formula & space group & method & result \\
\hline
ScBr2I & C2/m & PET-OMat-S+D3(BJ) (machine-learned potential) & isotropic shear modulus μ (Hill approximation) 7.74 GPa; E$_{VRH}$ 19.94 GPa; polycrystalline Poisson's ratio ν (Hill average) 0.289 \\
HfTa2C2 & Immm & PET-OMAD-S (machine-learned potential) & isotropic shear modulus μ (Hill approximation) 142.0 GPa; E$_{VRH}$ 350.0 GPa; polycrystalline Poisson's ratio ν (Hill average) 0.233; longitudinal wave velocity of the polycrystalline aggregate 5.400 km s⁻¹; transverse elastic wave velocity in the polycrystal 3.188 km s⁻¹; Debye temperature derived from elastic moduli 442.5 K \\
Pd$_{4}$Ni$_{4}$PtFeMn$_{2}$ & P1 & PET-OMat-S (machine-learned potential) & isotropic shear modulus μ (Hill approximation) 75.58 GPa; E$_{VRH}$ 195.5 GPa; largest normal-mode wavenumber at the simulation cell's Brillouin-zone center 260.6 cm-1; energy of mixing ΔE$_{mix}$ (reference states: Mn$_{2}$FePtNi$_{8}$ and Mn$_{2}$FePtPd$_{8}$, both in space group Cm) 40.07 meV atom⁻¹; polycrystalline Poisson's ratio ν (Hill average) 0.293; longitudinal wave velocity of the polycrystalline aggregate 4.949 km s⁻¹ \\
YLa$_{2}$Sb$_{3}$O$_{8}$I$_{2}$ & I4mm & SevenNet-l3i5 (machine-learned potential) & isotropic shear modulus μ (Hill approximation) 26.81 GPa; E$_{VRH}$ 69.09 GPa; largest normal-mode wavenumber at the simulation cell's Brillouin-zone center 512.9 cm-1; energy of mixing ΔE$_{mix}$ (reference states: LaY$_{2}$O$_{4}$I and LaSb$_{2}$O$_{4}$I, both in space group P4/mmm) -25.45 meV atom⁻¹; polycrystalline Poisson's ratio ν (Hill average) 0.288; longitudinal wave velocity of the polycrystalline aggregate 3.869 km s⁻¹ \\
HfCa$_{2}$O$_{4}$ & Pbam & r2SCAN & isotropic shear modulus μ (Hill approximation) 76.85 GPa; E$_{VRH}$ 194.5 GPa; polycrystalline Poisson's ratio ν (Hill average) 0.266; longitudinal wave velocity of the polycrystalline aggregate 6.423 km s⁻¹; transverse elastic wave velocity in the polycrystal 3.628 km s⁻¹; Debye temperature derived from elastic moduli 509.5 K \\
ordered PbCd$_{0.5}$Hg$_{0.5}$Sn$_{2}$Se$_{4}$ & P2/m & PET-OMAD-S (machine-learned potential) & isotropic shear modulus μ (Hill approximation) 20.29 GPa; E$_{VRH}$ 54.08 GPa; largest normal-mode wavenumber at the simulation cell's Brillouin-zone center 147.4 cm-1; polycrystalline Poisson's ratio ν (Hill average) 0.332; longitudinal wave velocity of the polycrystalline aggregate 3.316 km s⁻¹; transverse elastic wave velocity in the polycrystal 1.661 km s⁻¹ \\
Ca2Pd & P-62m & PET-OMat-S (machine-learned potential) & isotropic shear modulus μ (Hill approximation) 14.69 GPa; E$_{VRH}$ 38.87 GPa; elastic stiffness coefficient c$_{11}$ 52.48 GPa; elastic stiffness coefficient c$_{12}$ 28.06 GPa; elastic stiffness coefficient c$_{13}$ 30.42 GPa; elastic stiffness coefficient c$_{33}$ 46.34 GPa \\
ordered Zr$_{2.5}$Ti$_{0.5}$Sn & Pm & PET-OMAD-S (machine-learned potential) & isotropic shear modulus μ (Hill approximation) 48.92 GPa; E$_{VRH}$ 126.8 GPa; largest normal-mode wavenumber at the simulation cell's Brillouin-zone center 210.5 cm-1; energy of mixing ΔE$_{mix}$ (reference states: Ti$_{3}$Sn and Zr$_{3}$Sn, both in space group Pmmn) 15.75 meV atom⁻¹; polycrystalline Poisson's ratio ν (Hill average) 0.296; longitudinal wave velocity of the polycrystalline aggregate 4.789 km s⁻¹ \\
Ir$_{3}$MoTi$_{3}$Hf & C2/c & MACE-MPA-0 (machine-learned potential) & isotropic shear modulus μ (Hill approximation) 71.05 GPa; E$_{VRH}$ 190.6 GPa; largest normal-mode wavenumber at the simulation cell's Brillouin-zone center 275.5 cm-1; energy of mixing ΔE$_{mix}$ (reference states: Ti$_{4}$MoIr$_{3}$ and Hf$_{4}$MoIr$_{3}$, both in space group I4/mmm) 25.43 meV atom⁻¹; polycrystalline Poisson's ratio ν (Hill average) 0.342; longitudinal wave velocity of the polycrystalline aggregate 4.740 km s⁻¹ \\
ordered TiSi$_{0.5}$Ge$_{1.5}$ & Pm & r2SCAN & isotropic shear modulus μ (Hill approximation) 87.92 GPa; E$_{VRH}$ 212.0 GPa; energy of mixing ΔE$_{mix}$ (reference states: TiSi$_{2}$ and TiGe$_{2}$, both in space group Cmcm) 6.422 meV atom⁻¹; polycrystalline Poisson's ratio ν (Hill average) 0.206; longitudinal wave velocity of the polycrystalline aggregate 6.257 km s⁻¹; transverse elastic wave velocity in the polycrystal 3.808 km s⁻¹ \\
Ir$_{6}$Sc$_{2}$B & Fm$\bar{3}$m & PET-OMAD-S (machine-learned potential) & isotropic shear modulus μ (Hill approximation) 118.5 GPa; E$_{VRH}$ 307.1 GPa; elastic stiffness coefficient c$_{11}$ 392.1 GPa; elastic stiffness coefficient c$_{12}$ 179.0 GPa; elastic stiffness coefficient c$_{44}$ 127.2 GPa; polycrystalline Poisson's ratio ν (Hill average) 0.295 \\
PtK$_{2}$RbO$_{4}$ & I$\bar{4}$m2 & MACE-MPA-0 (machine-learned potential) & isotropic shear modulus μ (Hill approximation) 15.34 GPa; E$_{VRH}$ 39.25 GPa; elastic stiffness coefficient c$_{11}$ 65.67 GPa; elastic stiffness coefficient c$_{12}$ 25.09 GPa; elastic stiffness coefficient c$_{13}$ 15.65 GPa; elastic stiffness coefficient c$_{33}$ 36.82 GPa \\